DFT results

## Zr2V6SiGe3 [C2, #5]
DFT (PBEsol) results
⟨dNN⟩ (Zr site, 15-fold coordination): 2.963 angstrom